DFT results

Calculations on pyrite-type HAlO2 (Pa-3 symmetry before optimization) with PBEsol (remark: doubtful) yield a static dielectric constant ε0 of 30.3.
With PBEsol, we obtain for Ni3Al4 (C2/m) (under uniaxial strain of +1% in the [010] direction) a V/N of 14.1 Å³ per atom.
With revPBE, we obtain for Ca2BiTaO6 (Pmm2) an enthalpy of formation of -2.26 eV atom⁻¹.
With LDA, we obtain for BiIn3Se2Te4 (Cm) (remark: doubtful) a density of states within about 0.2 eV of the Fermi energy of 0.231 states/eV per atom.